Simulation summary

According to TASK, an O vacancy near where SiO2 meets the (11-20) face of 4H-SiC (site in the amorphous SiO2 film, 2.0 Å off interface 1, CN = 2 (Si)) (remark: one site in one model; the defect moves or rebonds away from this site; a nearby site is lower; a lower state of another sort isn't counted; not converged with the cell's size; the same calculation in HSE06 missed its lab check) has an ε(0/-2) − E_VBM, 4H-SiC of 2.05 eV.